Calculated properties

Within r²SCAN+rVV10, the reaction RuCp2 → C10H9Ru* + H* (by C-H scission; RuCp2 = bis(cyclopentadienyl)ruthenium) at a full inhibitor layer of butanethiol (bound by BuSH → C4H9S* + ½ H2; 5.7 per nm²), less one molecule per cell, on pristine Ru(0001) (cell footprint 1.57 nm²) (remark: not checked against measurements) is found to have a reaction energy (from the separated reactants to the adsorbed products) of 0.13 eV.
the decomposition of surface-bound MoOCl2 to surface-bound MoCl2 and oxygen adatom on Mo(111) was studied in optB88-vdW//rev-vdW-DF2 (remark: this method puts whole depositions too far uphill), where its reaction energy (each species adsorbed separately) equals 0.02 eV.